At the DFT-r2SCAN level, an O atom (neighbours Zn at 1.90 Å (which has 2 O), Ga at 1.97 Å (5 O), Zn at 2.07 Å (3 O), Zn at 2.16 Å (5 O); 2.45 Å from the defect) at an O vacancy with one H 3.4 Å away (charge 0; as H on metal; the missing O was bonded to 1 Ga and 3 Zn; the metals nearest to the vacant site are Zn at 1.8 Å, Ga at 1.8 Å, Zn at 2.9 Å, Zn at 3.4 Å and Zn at 3.4 Å) in a-InGaZnO (In:Ga:Zn = 1:1:2) (remark: not checked against measurements; a learned potential made the glass; this form is never the stable one in HSE06) shows a ¹⁷O isotropic hfcc of -35.8 MHz, a ¹⁷O HFC tensor principal value of least magnitude of -26.5 MHz, a ¹⁷O hyperfine principal value (intermediate in magnitude) of -26.7 MHz and a largest-magnitude principal value of the ¹⁷O hyperfine tensor of -54.2 MHz.
According to LAK on r2SCAN geometries, an O atom (neighbours Ga at 1.92 Å (which has 3 O), In at 2.13 Å (6 O); H at 0.982 Å; 0.98 Å from the defect) at an O vacancy with one H 3.1 Å away (charge 0; as a hydroxyl; the missing O was bonded to 1 In and 2 Ga; the metals nearest to the vacant site are Ga at 1.5 Å, Ga at 1.5 Å, Ga at 3.0 Å, In at 3.0 Å and In at 3.4 Å) in amorphous oxide of In and Ga in the atomic ratio 1:5 (remark: not checked against measurements; a learned potential made the glass; this form is never the stable one in HSE06) has a ¹⁷O isotropic hfcc of -52.5 MHz, a ¹⁷O HFC tensor principal value of least magnitude of -38.8 MHz, a ¹⁷O hyperfine principal value (intermediate in magnitude) of -39.2 MHz and a largest-magnitude principal value of the ¹⁷O hyperfine tensor of -79.7 MHz.